DFT results

Within OFR2, Zn substituting for Ga (4-fold site) in Ga3S4 (I41/amd) (1 in 12) (remark: doubtful: it includes the strain energy of another functional's geometry) is found to have a substitution energy of -1.03 eV.
Within HSE, a (100)-oriented intermetallic PdNi4Cu4 surface (I4/mmm, #139) (7.6 Å thin film) (remark: doubtful: it includes the strain energy of another functional's geometry) is found to have a surface energy of 1.04 J/m2.